Calculated properties

amorphous InGaZnO4 cooled from the melt at 3 K/ps, O atom (bonded to 2 In, 1 Ga and 1 Zn; 3.61 Å from the defect) at interstitial H (charge -1; as a hydroxyl; nearest metals Ga at 2.2 Å, In at 2.5 Å, Zn at 2.6 Å, Ga at 2.7 Å and Ga at 2.8 Å)
functional: r²SCAN
remark: such values missed their lab check; a learned potential made the glass; it may ionize in a larger cell; metals trap two of the electrons, and in HSE06 such forms are almost never as stable as charge +1; includes a lasting rearrangement of the glass
quadrupole coupling C_Q of ¹⁷O: -3.86 MHz
field-gradient asymmetry η: 0.26

amorphous oxide of In and Ga in the atomic ratio 1:5, O atom (bonded to 3 Ga; 3.71 Å from the defect) at an O vacancy (charge 0; the missing O was bonded to 3 Ga; nearest metals Ga at 1.5 Å, Ga at 1.6 Å, Ga at 2.2 Å, Ga at 3.5 Å and Ga at 3.9 Å)
functional: LAK on r2SCAN geometries
remark: such values missed their lab check; a learned potential made the glass
quadrupole coupling C_Q of ¹⁷O: 4.60 MHz

amorphous oxide of Ga and Zn in the atomic ratio 1:1, O atom (bonded to 1 Ga and 2 Zn; 3.30 Å from the defect) at an O vacancy (charge 0; the missing O was bonded to 2 Ga and 1 Zn; nearest metals Zn at 1.6 Å, Ga at 1.6 Å, Ga at 2.7 Å, Zn at 3.7 Å and Ga at 3.7 Å)
functional: r²SCAN
remark: such values missed their lab check; a learned potential made the glass
quadrupole coupling C_Q of ¹⁷O: 2.79 MHz
field-gradient asymmetry η: 0.84

Ga2O3 (amorphous), O atom (bonded to 4 Ga; 2.69 Å from the defect) at an O vacancy (charge 0; the missing O was bonded to 3 Ga; nearest metals Ga at 1.5 Å, Ga at 1.7 Å, Ga at 2.0 Å, Ga at 2.8 Å and Ga at 3.1 Å)
functional: HSE06 on r2SCAN geometries
remark: such values missed their lab check; a learned potential made the glass
quadrupole coupling C_Q of ¹⁷O: 3.08 MHz

amorphous oxide of In and Ga in the atomic ratio 2:1, O atom (bonded to 2 In and 1 Ga; 3.78 Å from the defect) at an O vacancy (charge 0; the missing O was bonded to 2 In and 1 Ga; nearest metals In at 1.5 Å, In at 1.8 Å, Ga at 1.9 Å, Ga at 3.5 Å and In at 3.6 Å)
functional: HSE06 on r2SCAN geometries
remark: such values missed their lab check; a learned potential made the glass
quadrupole coupling C_Q of ¹⁷O: 5.84 MHz

amorphous multicomponent oxide with In, Ga and Zn cations in a mole ratio of 2:2:1, O atom (bonded to 3 Zn at 1.87 to 1.93 Å), undefected host, quenched structure no. 2
functional: LAK on r2SCAN geometries
remark: such values missed their lab check; a learned potential made the glass
quadrupole coupling C_Q of ¹⁷O: 4.36 MHz

amorphous multicomponent oxide with In, Ga and Zn cations in a mole ratio of 1:3:6, O atom (bonded to 1 In and 2 Zn; 3.30 Å from the defect) at an O vacancy (charge 0; the missing O was bonded to 1 In, 2 Ga and 1 Zn; nearest metals Ga at 1.6 Å, Ga at 1.7 Å, Zn at 1.8 Å, In at 2.8 Å and Ga at 3.2 Å)
functional: LAK on r2SCAN geometries
remark: such values missed their lab check; a learned potential made the glass; the sign means little, as η is near 1
quadrupole coupling C_Q of ¹⁷O: -3.46 MHz

amorphous In-Ga-Zn oxide (In:Ga:Zn = 5:1:3), O atom (bonded to 3 In and 1 Ga; 3.14 Å from the defect) at an O vacancy (charge 0; the missing O was bonded to 3 In and 1 Zn; nearest metals In at 1.7 Å, In at 1.8 Å, In at 2.7 Å, Zn at 2.7 Å and In at 3.6 Å)
functional: HSE06 on r2SCAN geometries
remark: such values missed their lab check; a learned potential made the glass
quadrupole coupling C_Q of ¹⁷O: -1.79 MHz

amorphous oxide of In and Zn in the atomic ratio 1:3, O atom (bonded to 3 In and 1 Zn at 1.98 to 2.40 Å), undefected host, quenched structure no. 1
functional: r2SCAN with semicore states
remark: such values missed their lab check; a learned potential made the glass
quadrupole coupling C_Q of ¹⁷O: -0.96 MHz

amorphous multicomponent oxide with In, Ga and Zn cations in a mole ratio of 4:1:1, O atom (bonded to 3 In and 1 Zn at 1.98 to 2.48 Å), undefected host, quenched structure no. 1
functional: HSE06 on r2SCAN geometries
remark: such values missed their lab check; a learned potential made the glass
quadrupole coupling C_Q of ¹⁷O: 3.27 MHz

amorphous oxide of Ga and Zn in the atomic ratio 1:5, O atom (bonded to 2 Ga and 1 Zn; 2.94 Å from the defect) at an O vacancy (charge +2; the missing O was bonded to 1 Ga and 2 Zn; nearest metals Zn at 2.0 Å, Ga at 2.0 Å, Zn at 2.5 Å, Zn at 3.2 Å and Ga at 3.2 Å)
functional: r²SCAN
remark: such values missed their lab check; a learned potential made the glass
quadrupole coupling C_Q of ¹⁷O: 5.21 MHz
field-gradient asymmetry η: 0.73

amorphous oxide of In and Zn in the atomic ratio 1:5, O atom (bonded to 1 In and 3 Zn; 3.19 Å from the defect) at interstitial H (charge -1; as H on metal; nearest metals Zn at 1.6 Å, Zn at 1.7 Å, Zn at 2.7 Å, Zn at 2.8 Å and In at 2.8 Å)
functional: r²SCAN
remark: such values missed their lab check; a learned potential made the glass; usually not the lowest form at this charge
quadrupole coupling C_Q of ¹⁷O: -1.17 MHz
field-gradient asymmetry η: 0.78

amorphous multicomponent oxide with In, Ga and Zn cations in a mole ratio of 1:1:4, O atom (bonded to 1 In and 2 Zn; 3.47 Å from the defect) at interstitial H (charge +1; as a hydroxyl; nearest metals Zn at 2.4 Å, Zn at 2.4 Å, Zn at 2.5 Å, Zn at 2.7 Å and Zn at 2.8 Å)
functional: LAK on r2SCAN geometries
remark: such values missed their lab check; a learned potential made the glass
quadrupole coupling C_Q of ¹⁷O: 3.39 MHz

amorphous In-Zn oxide (In:Zn = 1:2), O atom (bonded to 2 In and 2 Zn; 3.82 Å from the defect) at an O vacancy holding one H (charge +1; as H on metal; the missing O was bonded to 1 In and 2 Zn; nearest metals Zn at 1.9 Å, In at 2.0 Å, Zn at 2.0 Å, In at 3.2 Å and Zn at 3.3 Å)
functional: LAK on r2SCAN geometries
remark: such values missed their lab check; a learned potential made the glass
quadrupole coupling C_Q of ¹⁷O: -2.75 MHz

amorphous oxide of In and Ga in the atomic ratio 3:1, O atom (bonded to 3 In and 1 Ga; 2.98 Å from the defect) at an O vacancy holding one H (charge +1; as H on metal; the missing O was bonded to 1 In and 2 Ga; nearest metals Ga at 1.7 Å, In at 2.2 Å, Ga at 2.4 Å, Ga at 2.7 Å and Ga at 3.5 Å)
functional: LAK on r2SCAN geometries
remark: such values missed their lab check; a learned potential made the glass
quadrupole coupling C_Q of ¹⁷O: 2.97 MHz

amorphous multicomponent oxide with In, Ga and Zn cations in a mole ratio of 3:1:2, O atom (bonded to 3 In; 2.10 Å from the defect) at an O vacancy (charge +2; the missing O was bonded to 3 In and 1 Zn; nearest metals In at 2.4 Å, In at 2.4 Å, In at 2.4 Å, Zn at 2.9 Å and In at 3.2 Å)
functional: r²SCAN
remark: such values missed their lab check; a learned potential made the glass
quadrupole coupling C_Q of ¹⁷O: 4.18 MHz
field-gradient asymmetry η: 0.45

amorphous multicomponent oxide with In, Ga and Zn cations in a mole ratio of 1:2:1, O atom (bonded to 2 In and 2 Zn; 3.56 Å from the defect) at an O vacancy holding one H (charge -1; as H on metal; the missing O was bonded to 3 Ga; nearest metals In at 1.6 Å, Zn at 1.7 Å, In at 2.6 Å, Ga at 2.7 Å and Zn at 3.9 Å)
functional: LAK on r2SCAN geometries
remark: such values missed their lab check; a learned potential made the glass; metals trap two of the electrons, and in HSE06 such forms are almost never as stable as charge +1
quadrupole coupling C_Q of ¹⁷O: 3.41 MHz

amorphous Ga-Zn oxide (Ga:Zn = 2:1), O atom (bonded to 3 Ga; 2.22 Å from the defect) at an O vacancy holding one H (charge -1; as H on metal; the missing O was bonded to 3 Ga; nearest metals Ga at 1.4 Å, Ga at 1.6 Å, Ga at 2.2 Å, Ga at 3.4 Å and Zn at 3.4 Å)
functional: LAK on r2SCAN geometries
remark: such values missed their lab check; a learned potential made the glass; metals trap two of the electrons, and in HSE06 such forms are almost never as stable as charge +1
quadrupole coupling C_Q of ¹⁷O: 5.78 MHz

amorphous In-Zn oxide (In:Zn = 1:1), O atom (bonded to 2 In and 2 Zn; 2.94 Å from the defect) at interstitial H (charge -1; as a hydroxyl; nearest metals Zn at 2.4 Å, Zn at 2.4 Å, Zn at 2.5 Å, In at 2.7 Å and In at 3.0 Å)
functional: r²SCAN
remark: such values missed their lab check; a learned potential made the glass; it may ionize in a larger cell; metals trap two of the electrons, and in HSE06 such forms are almost never as stable as charge +1
quadrupole coupling C_Q of ¹⁷O: 3.52 MHz
field-gradient asymmetry η: 0.19

amorphous oxide of Ga and Zn in the atomic ratio 1:2, O atom (bonded to 4 Zn; to 1 Ga and 2 Zn without the defect; 3.77 Å from the defect) at an O vacancy holding one H (charge -1; as H on metal; the missing O was bonded to 2 Ga and 2 Zn; nearest metals Ga at 1.8 Å, Zn at 2.6 Å, Zn at 2.8 Å, Zn at 3.3 Å and Zn at 3.4 Å)
functional: LAK on r2SCAN geometries
remark: such values missed their lab check; a learned potential made the glass; metals trap two of the electrons, and in HSE06 such forms are almost never as stable as charge +1; includes a lasting rearrangement of the glass
quadrupole coupling C_Q of ¹⁷O: 2.37 MHz

amorphous multicomponent oxide with In, Ga and Zn cations in a mole ratio of 1:1:2, O atom (bonded to 1 In, 1 Ga and 1 Zn; to 1 In, 1 Ga and 2 Zn without the defect; 1.88 Å from the defect) at interstitial H (charge -1; as a hydroxyl; nearest metals In at 2.5 Å, In at 2.6 Å, In at 2.8 Å, Zn at 2.8 Å and Ga at 3.0 Å)
functional: LAK on r2SCAN geometries
remark: such values missed their lab check; a learned potential made the glass; metals trap two of the electrons, and in HSE06 such forms are almost never as stable as charge +1; includes a lasting rearrangement of the glass
quadrupole coupling C_Q of ¹⁷O: 3.33 MHz

amorphous multicomponent oxide with In, Ga and Zn cations in a mole ratio of 2:1:1, O atom (bonded to 2 In and 2 Ga; to 2 In and 1 Ga without the defect; 2.78 Å from the defect) at an O vacancy holding one H (charge -1; as H on metal; the missing O was bonded to 2 In and 2 Zn; nearest metals Zn at 1.5 Å, Zn at 2.1 Å, In at 2.5 Å, In at 2.5 Å and In at 2.9 Å)
functional: HSE06 on r2SCAN geometries
remark: such values missed their lab check; a learned potential made the glass; it may ionize in a larger cell; metals trap two of the electrons, and in HSE06 such forms are almost never as stable as charge +1; includes a lasting rearrangement of the glass
quadrupole coupling C_Q of ¹⁷O: -2.98 MHz

amorphous oxide of In and Ga in the atomic ratio 1:1, O atom (bonded to 1 In and 2 Ga at 1.82 to 2.16 Å), undefected host, quenched structure no. 3
functional: LAK on r2SCAN geometries
remark: such values missed their lab check; a learned potential made the glass
quadrupole coupling C_Q of ¹⁷O: 4.74 MHz

amorphous multicomponent oxide with In, Ga and Zn cations in a mole ratio of 2:3:1, O atom (bonded to 1 In, 1 Ga and 1 Zn; 2.93 Å from the defect) at interstitial H (charge +1; as a hydroxyl; nearest metals Ga at 2.4 Å, In at 2.6 Å, In at 2.9 Å, Zn at 3.0 Å and Ga at 3.1 Å)
functional: LAK on r2SCAN geometries
remark: such values missed their lab check; a learned potential made the glass; includes a lasting rearrangement of the glass
quadrupole coupling C_Q of ¹⁷O: 5.14 MHz